Simulation summary

crystal	space group	system	method	average DOS within approximately ±0.2 eV of the Fermi level [states/eV per atom]
Ca2Pd2Au3	C2/m	-	r2SCAN	0.319
RhPdZnGa	F-43m	(1 1 0) facet, 12.7 Å film	vdW-DF3-opt1	0.343